Computed values

| Compound | Space group | Method | Result |
|---|---|---|---|
| BaCaRh2In4 | Amm2 | r2SCAN | average QTAIM atomic volume of Ba 25.6 Å3; average QTAIM atomic volume of Ca 15.3 Å3; average QTAIM atomic volume of Rh 24.5 Å3; average QTAIM atomic volume of In 25.7 Å3 |
| IrCsPoO6 | Imma, #74 | r2SCAN | average QTAIM atomic volume of Cs 35.5 Å3; average QTAIM atomic volume of Ir 10.8 Å3; average QTAIM atomic volume of Po 13.2 Å3; average QTAIM atomic volume of O 14.2 Å3 |
| Au4Ag2Sb | I4/mmm, #139 | r2SCAN | average QTAIM atomic volume of Ag 15.8 Å3; average QTAIM atomic volume of Au 20.2 Å3; average QTAIM atomic volume of Sb 22.5 Å3 |
| Al3CuPt4Sr2 | P-4m2, #115 | r2SCAN | average QTAIM atomic volume of Sr 17.5 Å3; average QTAIM atomic volume of Pt 30.4 Å3; average QTAIM atomic volume of Cu 14.4 Å3; average QTAIM atomic volume of Al 7.5 Å3 |
| NbCu3Zn2 | P4/mmm | r2SCAN | average QTAIM atomic volume of Nb 15.0 Å3; average QTAIM atomic volume of Cu 13.3 Å3; average QTAIM atomic volume of Zn 12.3 Å3 |
| GaBaN | Pmma, #51 | r2SCAN+rVV10 | average QTAIM atomic volume of Ba 27.1 Å3; average QTAIM atomic volume of Ga 25.4 Å3; average QTAIM atomic volume of N 15.3 Å3 |
| Ti2S3 | C2/c, #15 | r2SCAN | average QTAIM atomic volume of Ti 9.3 Å3; average QTAIM atomic volume of S 22.9 Å3 |
| Co8TaZr3 | R3m, #160 | r2SCAN | average QTAIM atomic volume of Zr 13.4 Å3; average QTAIM atomic volume of Ta 15.7 Å3; average QTAIM atomic volume of Co 13.5 Å3 |
| Rb2GeOTeSe | C2/m | r2SCAN+rVV10 | average QTAIM atomic volume of Rb 30.4 Å3; average QTAIM atomic volume of Ge 14.4 Å3; average QTAIM atomic volume of O 20.8 Å3; average QTAIM atomic volume of Te 52.6 Å3; average QTAIM atomic volume of Se 44.1 Å3 |
| Pt4Ni4Co5 | I4/m, #87 | r2SCAN | average QTAIM atomic volume of Co 10.1 Å3; average QTAIM atomic volume of Ni 10.6 Å3; average QTAIM atomic volume of Pt 16.8 Å3 |
| NiCdK2Cl6 | R-3m, #166 | r2SCAN+U+rVV10 | average QTAIM atomic volume of K 23.1 Å3; average QTAIM atomic volume of Cd 14.9 Å3; average QTAIM atomic volume of Ni 10.0 Å3; average QTAIM atomic volume of Cl 30.1 Å3 |
| HfSc2Sb3 | I4/mmm, #139 | r2SCAN+rVV10 | average QTAIM atomic volume of Sc 12.1 Å3; average QTAIM atomic volume of Hf 16.2 Å3; average QTAIM atomic volume of Sb 35.9 Å3 |
| In2YSr | P4/mmm, #123 | r2SCAN | average QTAIM atomic volume of Y 20.1 Å3; average QTAIM atomic volume of Sr 20.0 Å3; average QTAIM atomic volume of In 38.8 Å3 |
| AgAsSeS | Pm, #6 | r2SCAN | average QTAIM atomic volume of Ag 20.2 Å3; average QTAIM atomic volume of As 19.4 Å3; average QTAIM atomic volume of Se 25.6 Å3; average QTAIM atomic volume of S 23.8 Å3 |
| IrLa2CaSr | P4/mmm, #123 | r2SCAN | average QTAIM atomic volume of Sr 36.4 Å3; average QTAIM atomic volume of Ca 19.3 Å3; average QTAIM atomic volume of La 43.3 Å3; average QTAIM atomic volume of Ir 47.7 Å3 |
| Al4AuPt3Ca2 | P-4m2, #115 | r2SCAN | average QTAIM atomic volume of Ca 13.7 Å3; average QTAIM atomic volume of Pt 34.9 Å3; average QTAIM atomic volume of Au 28.0 Å3; average QTAIM atomic volume of Al 7.7 Å3 |
| SrLaTe2 | P-3m1 | r2SCAN+rVV10 | average QTAIM atomic volume of Sr 20.4 Å3; average QTAIM atomic volume of La 25.1 Å3; average QTAIM atomic volume of Te 47.7 Å3 |
| PtAu2Sn2Bi2 | C2/m | r2SCAN | average QTAIM atomic volume of Pt 24.4 Å3; average QTAIM atomic volume of Au 24.7 Å3; average QTAIM atomic volume of Sn 20.5 Å3; average QTAIM atomic volume of Bi 28.0 Å3 |
| Ag2Te | P2_12_12_1, #19 | r2SCAN | average QTAIM atomic volume of Ag 19.5 Å3; average QTAIM atomic volume of Te 30.5 Å3 |
| Ta2O3(TeO3)2 | P21/c | r2SCAN | average QTAIM atomic volume of Ta 9.1 Å3; average QTAIM atomic volume of Te 19.9 Å3; average QTAIM atomic volume of O 15.1 Å3 |
| Ag3Zn4 | I4/mmm | r2SCAN | average QTAIM atomic volume of Ag 17.4 Å3; average QTAIM atomic volume of Zn 13.9 Å3 |
| LuPd2Sn | Fm-3m | r2SCAN | average QTAIM atomic volume of Lu 13.6 Å3; average QTAIM atomic volume of Pd 20.1 Å3; average QTAIM atomic volume of Sn 20.3 Å3 |
| ScCa2LiTe4 | P2/m, #10 | r2SCAN+rVV10 | average QTAIM atomic volume of Li 4.2 Å3; average QTAIM atomic volume of Ca 14.5 Å3; average QTAIM atomic volume of Sc 12.2 Å3; average QTAIM atomic volume of Te 46.0 Å3 |
| PuLi4O4 | C2/m, #12 | r2SCAN+U | average QTAIM atomic volume of Li 3.5 Å3; average QTAIM atomic volume of Pu 15.6 Å3; average QTAIM atomic volume of O 18.8 Å3 |